Calculated properties

Task: estimate the transition-state theory on r2SCAN+rVV10 result for the reaction O-H* + Ru(EtCp)2 → O-Ru(EtCp)* + EtCpH (Ru(EtCp)2 = bis(ethylcyclopentadienyl)ruthenium) at a full inhibitor layer of 3-hexyne (bound by hexyne + H* → C6H11*; 2.7 per nm²) on amorphous TiO₂ surface bearing 4.1 OH groups per nm² (surface cell area 1.46 nm², p = 10 Pa) (remark: not checked against measurements; an unconfirmed saddle; one patch of a glass that a learned potential made; the separated products may be too high; with estimated vibrations).
Answer: log10 of the net rate per site in s⁻¹ at 150 °C, ignoring competing reactions -34.1, log10 of the net rate per site in s⁻¹ at 250 °C, ignoring competing reactions -27.9 and log10 of the net rate per site in s⁻¹ at 350 °C, ignoring competing reactions -23.7

Q: What does r2SCAN+rVV10 give for a C atom (in C9H9O3Ru; bonded to 2 H and C, and to Pt of the surface) of the adsorbed product of the step Ru(dmbd)(CO)3 → C9H9O3Ru* + H* (Ru(dmbd)(CO)3 dissociates at a C-H bond of one of the diene's methyls; dmbd = 2,3-dimethylbutadiene) on bare Pt(111) (coverage 0.94 per nm²) (remark: the program warned about the relaxation's electronic state; the product may have lower forms)?
A: The d(C–H) is 1.09 Å, the internuclear distance of the carbon-carbon bond is 1.48 Å, the carbon–platinum bond distance to the surface is 2.09 Å and the z coordinate relative to the highest non-hydrogen atom of the slab without adsorbate is 2.3 Å.

Task: estimate the ωB97M-V/C-PCM//B3LYP-D4 result for aqueous Si-O scission with OH⁻ as the etching species (Si(OH)₃-OSi(OH)₃ cluster for SiO₂) (1 further explicit water, etchant at 1 mol/L, associative path) (remark: this method missed its lab check; with so few waters the separated reactants lie too high, so the etchant seems too reactive).
Answer: free energy of the pre-reaction complex with respect to the isolated reactants at 25 °C -69.8 kJ/mol, first transition-state free energy referenced to the reactants at infinite separation (silicon–oxygen bond formation, 25 °C) -19.5 kJ/mol, free energy of the adduct intermediate relative to the isolated reactants at 25 °C -51.2 kJ/mol, free energy of the second transition state (Si–O bond breaking) relative to the isolated reactants at 25 °C -27.3 kJ/mol and relative free energy of the product complex (PC) at 25 °C, with the sum of the isolated reactants set to zero -55.9 kJ/mol

Task: estimate the RPBE//rev-vdW-DF2 result for dissociation of adsorbed Ir(cyclo[CCHCHCHCH])(C₂H₄)₂ into Ir(C₂H₄)₂* and cyclo[CCHCHCHCH]* on Ir(211) (remark: this method puts whole depositions too far uphill).
Answer: energy change of the surface reaction, each species adsorbed on its own 0.18 eV

Task: estimate the r²SCAN result for a Zn atom (neighbours O at 1.93, 1.94, 1.96 and 1.97 Å; nearest metal Zn at 2.78 Å; 4.0 Å from the defect) at an O vacancy (charge +1; the missing O was bonded to 1 Ga and 3 Zn; nearest metals Zn at 2.0 Å, Zn at 2.1 Å, Zn at 2.3 Å, Zn at 3.0 Å and Ga at 3.0 Å) in amorphous gallium-zinc oxide (1:2 Ga:Zn) (remark: a learned potential made the glass; this form is never the stable one in HSE06).
Answer: s-like net spin within the atom's PAW radius -0.002 electrons, np↑ − np↓ within the atomic PAW sphere -0.002 electrons and d contribution to the atomic spin moment inside the PAW sphere 0.003 electrons

Task: estimate the rev-vdW-DF2//r2SCAN+rVV10 result for the reaction [C4H10N]* + MoCl5 → Cl* + [C4H10N]MoCl4* at a full inhibitor layer of butylamine (bound by BuNH2 → C4H10N* + ½ H2; 6.1 per nm²), less one molecule per cell, on bare W(110) (1.48 nm² cell) (remark: not checked against measurements; the top may be a constrained point on the way into the layer).
Answer: TS energy relative to separated reactants -0.57 eV

Task: estimate the LAK on r2SCAN geometries result for an O atom (bonded to 2 In and 1 Zn at 1.92 to 2.08 Å) in amorphous mixed oxide of indium, gallium and zinc in the atomic proportions 2:1:3 (pristine, quenched model 2) (remark: such values missed their lab check; a learned potential made the glass).
Answer: ¹⁷O quadrupolar coupling constant C_Q 4.66 MHz

Task: estimate the r2SCAN-D4//ωB97X-D3(BJ) result for gaseous Si(OtBu)2 (name: bis(tert-butoxo)silicon) (remark: not checked against measurements).
Answer: vertical ionization energy 8.10 eV and IE_ad 7.55 eV

Task: estimate the r²SCAN result for interstitial K in alpha-quartz SiO2 in P3221 (net spin 1 μB at charge 0 and 0 μB at charge -1, in a metastable form at charge -1) (remark: one charge is never the lowest (negative U); such barriers missed their lab check, and real ones can be far lower).
Answer: ΔEb for electron capture, q = 0 (classical, from potential energy curves along the configuration coordinate) 0.20 eV

Task: estimate the rev-vdW-DF2//r2SCAN+rVV10 result for the reaction [C2H3O2]* + Hf(NMe2)4 → NMe2* + [C2H3O2]Hf(NMe2)3 (Hf(NMe2)4 = tetrakis(dimethylamido)hafnium) at a full inhibitor layer of acetic acid (bound by AcOH + OH* → C2H3O2* + H2O; 3.4 per nm²), less one molecule per cell, on model native oxide of W: a-WO₃, 4.1 OH nm⁻² (surface cell area 1.46 nm²) (remark: not checked against measurements; may be too low, as electrons probably enter the slab's coarsely sampled conduction band; one patch of a glass that a learned potential made).
Answer: energy of the adsorbed products relative to the separated reactants -1.46 eV and overall energy change of reaction from isolated reactants to isolated products -1.07 eV

Task: estimate the DD-r2SCAN + one-dimensional multiphonon theory with HSE06 coupling result for a vacancy–vacancy defect pair (VO–VO) in beta-gallium oxide (O sites: CN = 3 to Ga, d_avg = 1.91 Å, and CN = 3 to Ga, d_avg = 1.87 Å, M = 0 μB (q = +2), 1 μB (q = +1)) (remark: one charge is never the lowest (negative U); from an extrapolated curve; near or past the s-wave limit, so it only shows fast capture; such values missed their lab check badly, and real capture can be far faster).
Answer: electron capture cross-section σn at 300 K via direct multiphonon emission, defect charge q = +2 before capture 1.4e-12 cm²

Q: What does r2SCAN on HSE06 geometries give for an As–C defect pair (As_Si–Cᵢ) in diamond cubic silicon in Fd3̄m (charge 0, spin 1/2, about Cs symmetry, nucleus: Si with 4 Si at 2.35 to 2.36 Å, 5.38 Å from the atom with the most spin, mean of 2 alike) (remark: sensitive to the k-mesh; the isotropic part lacks core polarization)?
A: The A_iso(²⁹Si) is -10.1 MHz and the ²⁹Si dipolar hyperfine coupling T (A∥ = a_iso + 2T) is -1.25 MHz.

Q: What does CCSD(T)//ωB97X-D3(BJ) give for the reaction Ca(O₂CH)₂(g) + e⁻ → Ca(O₂CH)(g) + O₂CH⁻(g) (remark: not checked against measurements)?
A: The 0 K thermochemical threshold energy is 2.39 eV.

Q: What does PBE0-D3(BJ) give for gaseous ScCp2(NHtBu)?
A: The shortest Sc-C distance, centre to ligand is 2.468 Å, the longest Sc-C bond length, centre to ligand is 2.501 Å, the r(Sc-N) between the central atom and the ligand is 2.011 Å, the intrinsic atomic orbital (IAO) charge of the central Sc atom is 1.28 e and the Q_Bader of the central Sc is 1.86 e.

Task: estimate the rev-vdW-DF2 result for the reaction CH2CHCH2O* → CH2CHCHO* + H* on Cu(111) (remark: not checked against measurements).
Answer: energy change of the surface reaction, each species adsorbed on its own 0.18 eV

Q: What does r2SCAN on r2SCAN+rVV10 geometries give for an F atom (in F4W; bonded to W; one of 3 alike) of reacted WF6 (split into F4W (on N and Si) and 2 × F (on Si)) on clean β-Si₃N₄(0001) slab (at a coverage of 0.67/nm²) (remark: the surface is metastable, as it has a lower form; other products may be lower; less sure, as electrons probably drifted into a level that the hole pulls down)?
A: The net Bader charge of the core-ionized fluorine atom, core-hole charge included is 0.06 e and the number of electrons gained by the adsorbate on core-hole formation from Bader analysis, which overestimates the charge transfer is 0.41.